DFT results

Task: estimate the r²SCAN+rVV10 result for free-standing GeO2 in the rutile structure (P42/mnm, (100) slab, thickness = 6 cation layers) (2×2 lateral supercell (A = 51 Å²), top and bottom surfaces each carrying 3 HF) (remark: not checked against measurements; sensitive to the arrangement of H).
Answer: avg. bond length of OH bound to 2 cations (lower-E_vac face) 1.91 angstrom and mean net charge per OH from Bader analysis (bound to 2 cations, lower-vacuum-level face) -0.59 e

Task: estimate the r²SCAN+rVV10 result for an unsupported monoclinic θ-Al2O3(-201) film (C2/m, 6 cation layers) (2×1 slab supercell, top and bottom each binding 2 HF per 41 Å² cell, (hkl) in the 11.8 × 2.9 × 5.6 Å setting) (remark: not checked against measurements).
Answer: mean surface M–(μ_2-OH) distance 1.92 angstrom, average Bader charge per surface OH group with 2 cation neighbors -0.84 e, mean surface M–(μ_3-OH) distance 1.97 angstrom and average Bader charge per surface OH group with 3 cation neighbors -0.85 e

Q: What does r²SCAN+rVV10 give for a free-standing (010) film of 6 cation layers cut from non-polar orthorhombic (Pbcn) HfO2 (indexed on a 4.9 × 5.7 × 5.2 Å cell, with 2 H2O taken up on each face per 25 Å² cell) (remark: not checked against measurements; it may have no barrier to the lower form; sensitive to the arrangement of H; only metastable)?
A: The ⟨d(OH–cation)⟩ for OH shared by 2 cations (higher-vacuum-level surface) is 2.13 angstrom, the atoms-in-molecules (AIM) charge averaged over OH species bonded to 2 cations on the face with the higher-lying vacuum level is -0.70 e, the average bond distance d_avg on the higher-vacuum-level face for H2O coordinated by 1 cation is 2.26 angstrom and the avg. Bader charge of 1-fold cation-coordinated H2O on the slab face with higher E_vac is 0.00 e.